{"formula": "RhInSb", "sg": "Cmce", "xc": "r2SCAN+rVV10", "formation energy per atom [eV per atom]": -0.40}
{"formula": "monoclinic Cs2BaNb2O7", "sg": "#12", "xc": "r²SCAN", "bulk modulus B0 [GPa]": 52}